Computed values

tetragonal MgNaP (space group P4/nmm) | SCAN+rVV10 | formation energy per atom: -0.8 eV per atom
NbNi2 (space group Fd-3m) | RPA@r2SCAN | formation energy per atom: -0.1 eV per atom
hexagonal NbPt3 (space group P63/mmc) | DFT (r2SCAN) | formation energy per atom: -0.7 eV per atom
orthorhombic BaCaFeO5Sr (space group Imm2) | WC (remark: doubtful) | formation energy per atom: -2.6 eV per atom
HfTaMo2C4 (space group Cmmm) | SevenNet-l3i5 (machine-learned potential) | formation energy per atom: -0.4 eV per atom
tetragonal AuSbSr2 (space group P4/mmm) | DFT (r2SCAN) | formation energy per atom: -1.0 eV per atom
triclinic S3Se3TiZr2 (space group P1) | r2SCAN+D3(BJ) | formation energy per atom: -1.6 eV per atom
monoclinic RhV4 (space group C2/m) | r2SCAN+rVV10 | formation energy per atom: -0.3 eV per atom
tetragonal AlF5Na2 (space group P4/mmm) | DFT (LDA) | formation energy per atom: -3.4 eV per atom
orthorhombic NbTaW6 (space group Cmmm) | r2SCAN+SOC | formation energy per atom: -0.1 eV per atom
cubic CoHfRuSc (space group F-43m) | DFT (LDA) | formation energy per atom: -0.6 eV per atom
GaAs (space group P63/mmc) | RPA@r2SCAN (remark: doubtful: it includes the strain energy of another functional's geometry) | formation energy per atom: 0.0 eV per atom [experiment: GaAs (F-43m): formation enthalpy -17 kcal/mol (298 K)]